DFT results

H-covered GaN(0001), with one Si atom in the nearest like top site that isn't bonded to the site, reaction H* + H* → H2(g) (recombinative desorption) at two neighbouring top atoms (Ga-H and Ga-H), 0.75 ML H coverage, 1.05 nm² surface cell
functional: ωB97M-V//r2SCAN+rVV10
remark: not checked against measurements
energy of reaction to the adsorbed products (desorption not included): 2.10 eV

reaction Ti(CH3CH(CH3)O)2* + H* → Ti(CH3CH(CH3)O)* + CH3CH(CH3)OH* on Si-terminated C49-TiSi2(021) (axes a < c < b)
functional: rev-vdW-DF2
remark: this method puts whole depositions too far uphill; the surface itself rearranges
energy change of the surface reaction, each species adsorbed on its own: 1.23 eV